Simulation summary

| formula | system | theory | remark | result |
|---|---|---|---|---|
| an O vacancy near the interface of SiO2 on the polar faces of 4H-SiC | 0.9 Å into the amorphous SiO2 from interface 1, the Si face, (0001), of 4H-SiC against SiO2, at a site bonded to 2 Si | HSE06 | one site in one model | net spin magnetic moment in charge state +1 1 μB; nearest Si–Si spacing across the vacancy for q = +1 3.26 Å; largest atomic Hirshfeld spin population, on Si, charge state +1 0.38 μB |
| interface between SiO<sub>2</sub> and Si(111) | Si dangling bond (backed by three Si, a centre of the Pb family) near the interface, 1.1 Å into the Si from interface 1 | HSE06 | one site in one model | net spin magnetic moment in charge state 0 1 μB; shortest bond length of the Si atom, to Si, charge state 0 2.326 Å; intrinsic atomic orbital charge, Si atom, q = 0 0.00 e; largest atomic Hirshfeld spin population, on Si, charge state 0 0.57 μB |
| oxygen vacancy near the a-SiO<sub>2</sub>/a-InGaZnO<sub>4</sub> interface (model 2) | 4.2 Å into the amorphous InGaZnO4 from interface 1, at a site bonded to 3 Ga | HSE06 | one site in one model | net spin magnetic moment in charge state +2 0.00 μB; nearest Ga–Ga spacing across the vacancy for q = +2 3.34 Å |